Q: What does harmonic transition-state theory on optB88-vdW//rev-vdW-DF2 give for the surface reaction NH$_3$_ads → NH$_2$_ads + H_ads on Mo(110) with 10.7 × 10¹⁴ cm⁻² of preadsorbed O (periodic surface cell of 1.12 square nanometres) (remark: the same calculation in rev-vdW-DF2 missed its lab check on clean surfaces' barriers; the layer has a lower arrangement that the search missed; the barrier may be too high, as the path starts above the reactants' lowest state; any barrier to entering the layer is left out)?
A: The log10 of the reaction probability per collision from the gas (300 °C, if the layer doesn't block it) is -2.2.